r2SCAN gives MgZnAl [Imma] a bare conduction-electron plasma energy E_p of 7.78 eV, a smallest principal Drude plasma energy ħω_p of 7.14 eV, an energy of the lowest plasmon mode of 13.10 eV, a −ε′/ε″ (633 nm) of 1.3, a solar energy absorption of an opaque layer of 16 % and a T_vis of a 10 nm film of 14 %.

r2SCAN predicts that TiMo [Imma] has a modulus of rigidity of 50.3 GPa, a tensile modulus of 138 GPa, a Poisson ratio of 0.37, a theoretical density of 7.48 g cm⁻³, a B of 172 GPa and a Ranganathan–Ostoja-Starzewski anisotropy index of 3.0.

r2SCAN gives La2PdZn7 [P-4m2] a plasma energy ħω_p of 4.28 eV, a √⟨v_F²⟩ of 4.72 ×10⁵ m/s, a ρ_0λ product of 13.7 ×10⁻¹⁶ Ω m², an ω_p,min of 3.50 eV, a highest plasma frequency ω_p in any direction of 4.62 eV and a product of bulk resistivity and mean free path (ρ_0λ) along the optimal axis of 11.5 ×10⁻¹⁶ Ω m².

r2SCAN gives Ag3Ba2In6 [No. 189] a position of the reflectivity dip of 610 nm and a reflectivity at the bottom of the spectral dip of 56 %.

r2SCAN predicts that Pd3Sc4Sn [No. 166] has an atomic volume of 19 Å3/atom.

r2SCAN predicts that tellurium trioxide [No. 33] has a distance between the nearest tellurium and oxygen atoms of 1.89 angstrom.

r2SCAN+rVV10 predicts that C10H5IO3 [No. 2] has an effective mass of holes at 5° to the b-axis of 1.5 m0 and an effective mass of holes at an angle of 3° to [10−1] of 6.5 m0.

r2SCAN gives Au5GeSb4 [No. 139] an occupation n_5d per Au atom of 9.6, a centroid of the occupied Au 5d PDOS (E_F = 0) of -4.89 eV, an occupation n_4s per Ge atom of 1.8, a centroid of the occupied Ge 4s PDOS (E_F = 0) of -8.05 eV, an occupation n_4p per Ge atom of 2.6 and a centroid of the occupied Ge 4p PDOS (E_F = 0) of -3.34 eV.

r2SCAN gives BaCuS4Th [No. 11] a formation enthalpy of -1.8 eV atom⁻¹.

r2SCAN predicts that Al3CaLiN4 [No. 88] has a modulus of rigidity of 85.8 GPa, a tensile modulus of 212 GPa, a Poisson ratio of 0.23, a theoretical density of 3.07 g cm⁻³, a B of 133 GPa and a Ranganathan–Ostoja-Starzewski anisotropy index of 0.37.

HSE06 gives La2S5U [No. 62] a calculated smallest valence-to-conduction band separation at the same k-point of 1.63 eV.

r2SCAN gives BiSc8S4 [I4/m] an imaginary part of the dielectric constant due to interband transitions at 3 eV of 8.3 and an imaginary part of the dielectric constant due to interband transitions at 5 eV of 5.1.

r2SCAN predicts that Mg2Rh3Si [No. 65] has an average Bader charge of Mg of 1.59 e, an average Bader charge of Rh of -1.29 e and an average Bader charge of Si of 0.68 e.

r2SCAN predicts that CaMgNiH4 [P213] has a modulus of rigidity of 32.6 GPa, a tensile modulus of 80.6 GPa, a Poisson ratio of 0.24, a theoretical density of 2.81 g cm⁻³, a B of 50.9 GPa and a Ranganathan–Ostoja-Starzewski anisotropy index of 0.01.

r2SCAN gives LaNi2P2Sc [No. 164] a modulus of rigidity of 61.9 GPa, a tensile modulus of 160 GPa, a Poisson ratio of 0.29, a theoretical density of 6.01 g cm⁻³, a B of 124 GPa and a Ranganathan–Ostoja-Starzewski anisotropy index of 0.43.

r2SCAN+rVV10 gives BiLiSe4Sn2 [No. 10] a C_abs/V of a small sphere in water (400–700 nm) of 12 μm²/μm³ and a C_abs/V of a small sphere in water (700–1350 nm) of 2.4 μm²/μm³.